formula  case  method  remark  log10 of the rate of crossing the barrier in s⁻¹ (from the gas at 1 Torr, per free site, 25 °C)  log10 of the rate of crossing the barrier in s⁻¹ (from the gas at 1 Torr, per free site, 250 °C)  log10 of the rate of crossing the barrier in s⁻¹ (from the gas at 1 Torr, per free site, 600 °C)  log10 of the rate constant of crossing the barrier in s⁻¹ (from the adsorbed state, 25 °C)  log10 of the rate constant of crossing the barrier in s⁻¹ (from the adsorbed state, 250 °C)  log10 of the rate constant of crossing the barrier in s⁻¹ (from the adsorbed state, 600 °C)
(111) surface of silicon with one H atop every top-layer Si atom  etch step H2O2(g) → H2O (near the surface, with no covalent bond to it) + O (on its neighbour Si and the site's own Si), with the surface's Si-Si (the named bond) parted (the first reaction of H2O2 near the Si-Si back bond of (*Si)2Si(OH)2; once the site has reacted with 1 H2O), 1.15 nm² supercell  transition-state theory on r2SCAN+rVV10  this method missed its lab check on barriers; another bond may react more easily  -1.4  -0.4  0.3  1.6  5.9  8.2
a-SiO2 (4.1 Si-CH3/nm²)  etch step (*O)3Si(CH3) + HCl(g) → (*O)2SiCl(CH3) + *OH (HCl breaking the Si-O back bond), Si center with bond distances of 1.61, 1.64 and 1.66 Å to O and 1.84 Å to C before reaction, 1.66 Å bond cleaved, 1.45 nm² simulation cell  transition-state theory on HSE06-D3(BJ)//r2SCAN+rVV10  r2SCAN+rVV10 missed its lab check on barriers; may include the release of crowding strain; one patch of a glass that a learned potential made; one site of one small amorphous model  -16.7  -8.6  -4.2  -13.6  -2.9  2.8